Calculated properties

Q: What does r2SCAN give for WC-type TaC (P-6m2)?
A: The density of states within about 0.2 eV of the Fermi energy is 0.794 states/eV per atom and the average electron speed at the Fermi level is 3.779 10⁵ m/s.

Q: What does SCAN give for hexagonal Ti2RhPdGa2 (P-6m2)?
A: The density of states within about 0.2 eV of the Fermi energy is 0.495 states/eV per atom.